Computed values

r²SCAN run on ZnAg2 [I4/mmm] finished: Vzz(Ag) = 1.68 ×10²¹ V/m², EFG asymmetry parameter η at the Ag site = 0.00, Vzz(Zn) = -1.11 ×10²¹ V/m², EFG asymmetry parameter η at the Zn site = 0.00, Zn quadrupolar coupling constant CQ (absolute value) = 3.27 MHz, highest Zn NQR frequency = 0.980 MHz
r²SCAN run on Ga4WTi5 [P4/mmm] finished: Vzz(W) = 10.6 ×10²¹ V/m², EFG asymmetry parameter η at the W site = 0.00